The (110) surface of body-centered cubic W (4.5 Å thick layer) was studied in EAM (force field), where its surface energy equals 2.29 J/m². In experiments on W (Im-3m), the mean surface energy is 2.9 J/m². Within rev-vdW-DF2, a sheet of 1T-CrTe2 (4-layer slab) is found to have a mean distance to the nearest neighbour of 2.684 Å, a height between the outermost atoms of 21.54 Å and a mean spacing of the layers of 6.119 Å. The (110) surface of NiCoRuGe6 (Imm2) (6.6 Å thick layer) was studied in PBEsol, where its surface energy equals 0.94 J/m². Within PBEsol, the (110) surface of rutile TiO2 (P42/mnm) (13.0 Å thick layer) is found to have an electron affinity of 5.35 eV. When TiO2 (rutile, P42/mnm) is measured, the electron affinity is 4 eV (single crystal, derived from Au barrier height, assuming effective mass 9 m0, Au Schottky barrier). Within PBE, a neutral Se-on-Sn antisite (site 3 of 4) in Sn4GeSeTe4 (Cm) (30-atom cell, from the pure elements) (remark: doubtful: it includes the strain energy of another functional's geometry) is found to have a formation energy of 1.29 eV. The (11-20) surface of ZnCdSSe (R3m) (6.0 Å thick layer) was studied in PET-OMat-S (machine-learned potential), where its surface energy equals 0.26 J/m². Within PBEsol, Li4S3O (P3m1) (remark: doubtful: the cell and its end members may not have kept one structure) is found to have an energy of mixing from LiO and LiS in the P63/mmc structure of 45.73 meV/atom. The (100) surface of NiTiSi2 (Pmmn) (5.8 Å thick layer) was studied in PBEsol, where its surface energy equals 1.50 J/m². Within PBE, a neutral sulfur monovacancy (next to 1 Cu and 3 Ga) in GaCuS2 (Pmn21) (32-atom supercell, referenced to the pure elements) is found to have a formation energy of 2.15 eV. Within PET-OMat-S (machine-learned potential), the (001) surface of IrNbSi (Pnma) (3.6 Å thick layer) is found to have a surface energy of 2.41 J/m². O3-type CrNaS2 was studied in r2SCAN, where its largest spin moment on one atom equals 2.818 μB. When CrNaS2 (R-3m) is measured, the ordered moment is 2.48 μB (for Cr, powder neutron diffraction). Neutral antisite silicon on the germanium sublattice (site 2 of 4) in ordered PtGe0.5Si0.5 (Pm) (32-atom supercell, referenced to the pure elements) was studied in PBEsol, where its formation energy equals -0.34 eV. Within r2SCAN, calcium incorporated on the barium sublattice in BaH2 (Pnma) (1 of 8 replaced) is found to have a substitution energy of 0.27 eV. Within PBE, Ag substituting for Si in TiSiO4 (Cmmm) (1 in 4) (remark: doubtful) is found to have a net spin moment of the cell of 0.500 μB and a largest spin moment on one atom of 0.169 μB. 2H-SnS2 (P-3m1) (+1.6% biaxial strain in the (0001) plane) was studied in HSE06@PBE, where its calculated widest gap near the Fermi level equals 1.884 eV and its calculated gap between filled and empty levels equals 1.884 eV. Measurements on SnS2 (P-3m1) find a band gap of 2.1 eV (n-type). Within BLYP, a neutral interstitial hydrogen atom in NbTiBa2O6 (P4/mmm) (30-atom supercell, referenced to the pure elements) (remark: doubtful: it includes the strain energy of another functional's geometry) is found to have a formation energy of 1.83 eV.